## amorphous Si:H at 10 at.% H concentration (cell composition H12Si108), reaction Si-Si + NH3 → Si-NH2 + H-Si of one molecule with one Si-Si bond, at one representative 2.33 Å bond, attacked Si coordinated to 4 Si, leaving Si coordinated to 4 Si at 98°, 99° and 102° to that bond
transition-state theory on r2SCAN+rVV10 results
remark: not checked against measurements; a learned potential made the glass; other bonds change too; no tunnelling or back reaction
lg A at 25 °C (prefactor A in s⁻¹, incl. ZPVE contribution): 14.3
log10 of the rate constant in s⁻¹ from the pre-reaction complex at 400 °C: -23.9
lg A at 400 °C (prefactor A in s⁻¹, incl. ZPVE contribution): 12.7
log10 of the rate constant in s⁻¹ from the pre-reaction complex at 900 °C: -8.8
lg A at 900 °C (prefactor A in s⁻¹, incl. ZPVE contribution): 12.2